Crystal	Space group	Functional	Remark	Energy of formation [eV per atom]
NbSe8W3	Imm2, No. 44	optB88-vdW	doubtful: it includes the strain energy of another functional's geometry	-0.59